Calculated properties

compound & space group & theory & field gradient Vzz (Fe) [×10²¹ V/m²] & field gradient's asymmetry (Fe) \\
\hline
scandium iron carbide (Sc$_{2}$FeC$_{2}$) & Pnma & DFT (r2SCAN) & -5.99 & 0.47 \\